Calculated properties

## Ni3Y2S2 (R-3m), on the lattice of Ni3In2S2
DFT (PBEsol) results
mean distance to the nearest neighbour: 2.322 Å
mean distance from the Y site to its first shell of neighbours: 2.718 Å